Simulation summary

DFT (r2SCAN) run on tetraaluminium tricarbide(0001) surface (P6_3mc) finished: surface energy σ = 1.24 J/m^2
DFT (r2SCAN) run on ScRu4Ga3 (Pmmm) (remark: the magnetic order is undecided) finished: highest magnetic moment on any atom = 0.54 μ_B, saturation magnetisation μ_0M_s = 0.11 T, absolute spin polarisation at the Fermi level = 32 %, energy of the lowest non-ferromagnetic order relative to the ferromagnetic state = 4 meV per magnetic atom
a calculation of effective masses (r2SCAN on HSE06's structure, without spin-orbit coupling) run on Mg2SnGeP4 (I-4) finished: splitting between the top two valence bands at the VBM = 0.12 eV
r2SCAN+rVV10 run on 1T-zirconium(IV) telluride finished: volume per atom = 30.9 Å3/atom
DFT (r2SCAN) run on CaFe2O4-type BaLa2O4 finished: compression modulus = 88 GPa
DFT (r2SCAN) run on LaAu2Zn3 (P6/mmm) finished: shear modulus = 37 GPa, Young's modulus E = 99 GPa
DFT (r2SCAN) run on LiHf4Te8 (C2/m) finished: shear modulus = 20 GPa, Young's modulus E = 47 GPa
HSE06+D3 run on Cs5BiO (Immm) finished: volume per atom = 40.6 Å3/atom